Calculated properties

crystal	symmetry	functional	result
In2ScAlAs4	R3m	CAM-B3LYP	atomic volume 27.0 Å3/atom
Sc3Pd2Au	P4/mmm	PBEsol	formation enthalpy -0.87 eV/atom
Cs3KH3Br	Pmmm	PET-MAD-S 1.6 (machine-learned potential)	formation enthalpy -0.67 eV/atom
NbWO4	Cmmm	MS2	density of electronic states g(E) within roughly 0.2 eV on either side of the Fermi level 0.493 states/eV per atom